DFT results

According to r²SCAN+rVV10, a free-standing (-111) film of 6 cation layers cut from monoclinic (P21/c) ZrO2 (bare, doped with 1 Nb for Zr and 1 N for O per 44 Å² cell, dopants in the second cation layer) (remark: this method missed its lab check) has an E_seg, energy with the dopant at the segregated site minus that with it at the film center of -0.145 eV per Nb.